Calculated properties

Crystal & Space group & Functional & Formation energy [eV/atom] \\
\hline
Ra2Ba3SrSe6 & Cm & r2SCAN & -2.33 \\